First-principles data

low-density a-InGaZnO₄ (ρ = 5.53 g/cm³), O atom (bonded to 1 In, 1 Ga and 2 Zn at 1.90 to 2.12 Å), defect-free, melt-quenched sample 7; HSE06 on r²SCAN geometries (remark: such values missed their lab check; a learned potential made the glass); C_Q(¹⁷O): -1.79 MHz